Calculated properties

At the GGA-PBEsol level, Hf4Zr2AlAs2 (Amm2) shows a longitudinal speed of sound in a polycrystal of 4.690 km/s, a transverse speed of sound in a polycrystal of 2.596 km/s and an elastic Debye temperature of 321.0 K.
At the MS-PBEl level, a (0001)-oriented surface of tin ditelluride (P-3m1) (slab thickness = 22.8 Å) shows a density of states within about 0.2 eV of the Fermi level of 0.541 states/eV per atom.
According to r²SCANh, Bi substituting for Sn in CdGa2SnAs4 (I-42m) (1 in 5) (remark: doubtful) has a net spin moment of the cell of 1 μB.
According to GGA-PBEsol, the point defect Hg_Al (site 4 of 6) in Ru2NiAgAl6 (C2) (substituted fraction x = 1/18) has a substitution energy of 1.70 eV.